With harmonic transition-state theory on RPBE//rev-vdW-DF2, we obtain for the reaction Ir(EtCp)(chd)* → Ir(EtCp)* + chd* on Ir(111) precovered with 5.6 CO per nm² (1.61 nm² cell, chd: 1,3-cyclohexadiene) (remark: the barrier may be too high, as the path starts above the reactants' lowest state; any barrier to entering the layer is left out; DFT didn't follow the whole path; may be too fast, as any rise to the separated fragments isn't counted) a common logarithm of the reaction probability per surface collision from the gas phase at 300 °C, layer blocking not included of -31.3.
Calculations on the gas-phase reaction of MoO$_{2}$F$_{2}$ with (CH$_{3}$)$_{3}$CNH$_{2}$ giving MoO$_{2}$((CH$_{3}$)$_{3}$CNH)F and HF with transition-state theory with Eckart tunneling on r²SCAN-D4//ωB97X-D3(BJ) (remark: the same calculation in ωB97M-V missed its lab check on rates) yield a log10 of the high-pressure-limit rate constant (cm³ molecule⁻¹ s⁻¹) at 100 °C of -17.7, a log10 of the high-pressure-limit rate constant (cm³ molecule⁻¹ s⁻¹) at 200 °C of -17.2, a log10 of the high-pressure-limit rate constant (cm³ molecule⁻¹ s⁻¹) at 300 °C of -16.9 and a log10 of the high-pressure-limit rate constant (cm³ molecule⁻¹ s⁻¹) at 400 °C of -16.6.
Calculations on Ca on the Si site (Ca$_{\mathrm{Si}}$) in 4H-silicon carbide (4H polytype, charge 0, spin 1, on the quasi-cubic site of Si, about Cs symmetry, nucleus: Ca with 5 C at 2.23 to 2.89 Å, part of the defect, 2.24 Å from the atom with the most spin) with HSE06 (remark: rough, as it's sensitive to the k-mesh; the isotropic part lacks core polarization) yield an isotropic hyperfine coupling constant a$_{iso}$ of ⁴³Ca of -8.91 MHz and an anisotropic ⁴³Ca hyperfine constant b (A∥ = a + 2b) of 4.22 MHz.
Calculations on a ferroelectric Pca2_1 Hf$_{0.5}$Zr$_{0.5}$O$_{2}$(001) film sandwiched between Ti-terminated TiN(111) electrodes under short-circuit conditions (8 cation planes thick, ordered alloy, rock-salt TiN strained to fit the film, abrupt single-domain model, polarization counted from cubic fluorite, polarized from bottom to top, with one added O atom between cation planes 1 and 2 from the bottom, one per 79 Å², neutral cell, planes counted from the interface that the polarization points away from) with r²SCAN+rVV10 (remark: not checked against measurements; the film became distorted at an interface) yield a DOS(E$_{F}$) of cation plane 1 of 0.11 per eV per cation, a DOS(E$_{F}$) of cation plane 2 of 0.0058 per eV per cation, a DOS(E$_{F}$) of cation plane 3 of 0.00074 per eV per cation, a DOS(E$_{F}$) of cation plane 4 of 7.6e-05 per eV per cation, a DOS(E$_{F}$) of cation plane 5 of 0.00041 per eV per cation and a DOS(E$_{F}$) of cation plane 6 of 0.0072 per eV per cation.
Calculations on a Ga atom (bonded to 5 O; 3.86 Å from the defect) at an O vacancy (charge 0; the missing O was bonded to 1 In and 2 Ga; nearest metals Ga at 1.6 Å, Ga at 1.8 Å, In at 2.5 Å, Ga at 3.0 Å and Zn at 3.2 Å) in non-crystalline In–Ga–Zn oxide with [In]:[Ga]:[Zn] = 1:3:2 with HSE06 on r²SCAN geometries (remark: such values missed their lab check; a learned potential made the glass) yield a ⁷¹Ga C_Q of 23.5 MHz.
Calculations on the reaction TiI4(g) + 2 SiHCl3(g) + 4 H2(g) → TiSi2(s) + 6 HCl(g) + 4 HI(g) with CCSD(T) with measured sublimation enthalpies and rev-vdW-DF2's formation energy of the solid yield a reaction enthalpy at 298 K of 6.55 eV.
Calculations on the dissociation of Mo(C$_{6}$H$_{6}$)(CO)$_{3}$* into Mo(C$_{6}$H$_{6}$)(CO)$_{2}$* and CO* on the Mo(110) surface precovered with CO at 9.1 nm⁻² (in-plane cell area 1.75 nm²) with harmonic transition-state theory on optB88-vdW//rev-vdW-DF2 (remark: the same calculation in rev-vdW-DF2 missed its lab check on clean surfaces' barriers; the barrier may be too high, as the path starts above the reactants' lowest state; may be too fast, as any rise to the separated fragments isn't counted) yield a log₁₀ of the forward rate constant k$_{f}$ (s⁻¹) at 200 °C of -6.5, a log₁₀ of the forward rate constant k$_{f}$ (s⁻¹) at 300 °C of -2.9 and a log₁₀ of the forward rate constant k$_{f}$ (s⁻¹) at 400 °C of -0.4.
Calculations on a single Cl atom adsorbed on free-standing monolayer 2H-WSe$_{2}$ under −2% biaxial strain with r²SCAN+rVV10 (remark: such values missed their lab check) yield a (+/0) defect level above the top of the valence band of -0.38 eV, a (+/0) defect level below the bottom of the conduction band of 2.15 eV, a (+1/0) transition level referenced to vacuum of -5.65 eV, a (0/−) defect level above the top of the valence band of 0.56 eV, a (0/−) defect level below the bottom of the conduction band of 1.21 eV and a (0/-1) transition level referenced to vacuum of -4.71 eV.
Calculations on Ag on the Ga site (Ag$_{\mathrm{Ga}}$) in hexagonal gallium nitride (charge 0, spin 1, about Cs symmetry, nucleus: N with 3 Ga at 1.93 to 1.95 Å and 1 Ag at 2.18 Å, with the most spin, mean of 2 alike) with HSE06 yield an isotropic hyperfine parameter A$_{iso}$ of ¹⁴N of 15.0 MHz, a ¹⁴N dipolar HFCC A$_{dip}$ (A∥ = A$_{iso}$ + 2A_dip) of 11.4 MHz, a ¹⁴N nuclear quadrupole coupling constant of 2.77 MHz, a η of 0.10, a ∫(ρ↑ − ρ↓) dV over the atom's Voronoi cell of 0.478 electrons and a s-orbital spin population in the atom's PAW sphere of 0.017 electrons.
With RPBE//rev-vdW-DF2, we obtain for the reaction O2* → 2 O* on Rh(211) precovered with 1.7 (EtCp) per nm² (1.78 nm² cell) a transition-state energy relative to the separately adsorbed products of 2.80 eV.
Calculations on Be on the Ga site paired with Sn on the Ga site (Be$_{\mathrm{Ga}}$–Sn$_{\mathrm{Ga}}$) in beta-gallium(III) oxide (#12) (charge +1, spin 1/2, on the Ga site with 4 O at a mean 1.84 Å and the Ga site with 6 O at a mean 2.00 Å, about Cs symmetry, nucleus: Ga with 4 O at 1.83 to 1.88 Å, 3.36 Å from the atom with the most spin, mean of 2 alike) with r²SCAN on HSE06 geometries (remark: the isotropic part lacks core polarization; in a test radical the isotropic part was over 25% off the all-electron value) yield an A$_{iso}$(⁶⁹Ga) of -7.11 MHz and an axial hyperfine coupling constant b of ⁶⁹Ga (with A∥ = a + 2b) of 0.39 MHz.
Calculations on 4H-SiC (P63mc) with Pb on 2.78% of the Si sites (1.3×10²¹ cm⁻³) (periodic array of neutral dopants, site beside 4 C (hexagonal), at the undoped r2SCAN lattice, site symmetry 3m, no spin-orbit coupling) with TASK on r²SCAN geometries (remark: not checked against measurements; another form is close in energy, and other methods may prefer it) yield a change in energy on doping of the lowest level arising from the conduction band edge splitting of 0.022 eV, a spectral weight of the lowest sublevel of the split CBM of 87 %, a dopant-induced shift of the second-lowest CBM sublevel of 0.298 eV and a Bloch spectral weight of the next-to-lowest level of the split CB edge of 10 %.
Calculations on *Al(CH$_{3}$)$_{3}$ decomposition to *Al(CH$_{3}$)$_{2}$ + *CH$_{3}$ over the Al-terminated (110) facet of Al$_{3}$Ta already covered by 5.7 I adatoms per nm² (in-plane cell area 1.4 nm²) with optB88-vdW//rev-vdW-DF2 (remark: the same calculation in rev-vdW-DF2 missed its lab check on clean surfaces' barriers; an adsorbed state may be short-lived; the layer rearranges into a higher form than its reference, and a lower one may exist; only an estimate, as no saddle converged) yield a transition-state energy relative to the separately adsorbed products of 0.61 eV.
Calculations on CoH(PF$_{3}$)$_{4}$* → Co(PF$_{3}$)$_{4}$* + H* on the Si-terminated CoSi$_{2}$(111) surface with 4.0 CH$_{3}$/nm² preadsorbed (in-plane cell area 1.49 nm²) with harmonic transition-state theory on rev-vdW-DF2 (remark: this method missed its lab check on clean surfaces' barriers; the saddle has no imaginary mode on a rigid slab; may be too fast, as any rise to the separated fragments isn't counted) yield a log₁₀ of the forward rate constant k$_{f}$ (s⁻¹) at 200 °C of 9.5, a log₁₀ of the forward rate constant k$_{f}$ (s⁻¹) at 300 °C of 10.0, a log₁₀ of the forward rate constant k$_{f}$ (s⁻¹) at 400 °C of 10.4 and a common logarithm of the reaction probability per surface collision from the gas phase at 300 °C, layer blocking not included of -3.9.
With rev-vdW-DF2//r²SCAN+rVV10, we obtain for the reaction Al(CH3COO)* + F* + CH3COOH(g) → Al(CH3COO)2* + HF(g) at the added Al atom (originally bonded to 5 F) on α-AlF3(01-12) with one added AlF3 unit (1.92 nm² cell) (remark: not checked against measurements; a state may be metastable) a reaction energy ΔE for taking up the ligand of -0.81 eV.
With LDA on r²SCAN+rVV10 geometries, we obtain for a free-standing (100) film of 8 cation layers cut from tetragonal (P42/nmc) Hf0.5Zr0.5O2 (indexed on a 3.6 × 3.6 × 5.2 Å cell, Hf and Zr in alternate planes, with 4 H2O taken up on each face per 37 Å² cell) (remark: the same calculation in r2SCAN+rVV10 missed its lab check; the bare film is only metastable; it may have no barrier to the lower form; only metastable) a total-energy change on adsorption per H$_{2}$O added to the pristine slab (negative if stabilizing) of -1.601 eV.
Calculations on MgCp2 adsorbed on bare TiN(100) (not dissociated, surface concentration 0.86E14 cm-2) with vdW-DF2 (remark: partly dissociated, with a bond stretched by over 18%) yield a length of the shortest adsorbate-to-surface Mg-N bond of 2.13 Å.
With r²SCAN+rVV10, we obtain for polar orthorhombic (Pca21) Hf0.5Zr0.5O2 with Gd on 12.5% of the cation sites and compensating vacancies on 3.12% of the O sites (clamped to the polar phase's (111) plane at +2% biaxial strain, in its own lowest orientation, one quasi-random Hf14Zr14Gd4O62 cell) (remark: the best-oriented polar phase is strongly distorted) a mean Bader charge on Gd atoms of 2.21 e, a mean Bader charge on Hf atoms of 2.73 e, a mean Bader charge on Zr atoms of 2.68 e and a mean Bader charge on O atoms of -1.36 e.
With B2GP-PLYP-D3(BJ)//ωB97X-D3(BJ), we obtain for the gas-phase dissociative ionization e⁻ + CrO2Et2 → CrO2Et⁺ + C2H5 + 2 e⁻ (remark: not checked against measurements) a thermochemical threshold at 0 K of 10.78 eV.
Calculations on layered hexagonal (held flat) ZnO with Co on 8.33% of the cation sites (stress-free, one quasi-random Zn44Co4O48 cell) with PBEsol (remark: not checked against measurements) yield an a-axis lattice parameter of 3.409 Å and a c lattice parameter of 4.475 Å.
With DD-PBE0 on HSE06 geometries, we obtain for substitutional Bi paired with substitutional Pt (Bi$_{\mathrm{Si}}$–Pt$_{\mathrm{Si}}$) in diamond cubic silicon (charge 0, spin 1/2, about Cs symmetry, nucleus: Pt with 3 Si at 2.31 to 2.33 Å and 1 Bi at 2.65 Å, part of the defect and with the most spin) (remark: the ground state is unsure) a ∫(ρ↑ − ρ↓) dV over the atom's Voronoi cell of 0.225 electrons.
Calculations on the aqueous cleavage of the Ga-N bond of Ga(OH)F(H2O)-NHGa(OH)2(H2O) (a cluster model of GaN) by F⁻ (3 further explicit waters, etchant at 1 mol/L, a path on which the metal first binds the new group) with LC-ωPBE-D3(BJ)/SMD//B3LYP-D4 (remark: this method missed its lab check; the change with temperature is unreliable; the metal has fewer neighbors than in many solids, so may react far more easily than its film; the metal may hold too few waters; ωB97M-V's barriers on metals are below measured ones; forms with a further bridge, which can be much lower, were left out) yield a log10 of the reaction rate per bond in 1/s from the Eyring equation at 80 °C with 1 M etchant of 2.5.
With r²SCAN on r²SCAN+rVV10 geometries, we obtain for a C atom (bonded to 3 H and N; one of 2 alike) of intact adsorbed HNMe2 on hydroxylated monoclinic ZrO2(-111), with 4.5 bridging OH per nm² (coverage 0.75 per nm²) a ground-state Bader charge of C of 0.26 e, a Bader charge of C with the core hole (hole charge included) of -0.81 e, a core-hole-induced increase in the adsorbate's Bader electron count (overestimates CT) of 0.12 and a range of initial-state C 1s core-level shifts among like atoms (max − min) of 0.06 eV.
With DD-r²SCAN, we obtain for Sc on Mg's site next to a vacancy of O in MgO (Fm-3m) (in its lowest form at each charge) (remark: not checked against measurements) a (+/0) defect level above the top of the valence band of 6.85 eV, a d(E$_{T}$ − E$_{V}$)/dp, +1/0 level of 9 meV/GPa and a d[E$_{C}$ − ε(+1/0)]/dP of 56 meV/GPa.